Calculated properties

Q: What does DFT (PBEsol) give for the band of the antisymmetric Si-N stretch of NH bonded to two Si (one mode per cell) at the reacting site before the step N-H* + Hf(NEtMe)4 → N-Hf(NEtMe)3* + HNEtMe on β-Si3N4(0001) with NH2 and NH coverages of 6.0 and 6.0 nm⁻² (1.5 nm² surface cell) (remark: not checked against measurements; less sure, as it couples to atoms that were held; rough, from few k-points)?
A: The infrared intensity (per cell, summed over both in-plane directions) is 450 km/mol.

Task: estimate the r2SCAN+rVV10 result for the band of the wag of CH2 bonded to two C (mixed with the C-C stretch of CH bonded to two C and Ru; bend of CH bonded to two C and Ru; one mode per cell) at the reacting site before the step O-Ru(EtCp)* + N2H4 → O-Ru(NHNH2)* + EtCpH (earlier: Ru(EtCp)(dmpd) binds at O-H and loses dmpd as Hdmpd; dmpd = 2,4-dimethylpentadienyl) on α-cristobalite SiO2(101) with 4.9 single silanols per nm² (1.6 nm² cell) (remark: not checked against measurements).
Answer: infrared intensity (per cell, field normal to the surface) 0.2 km/mol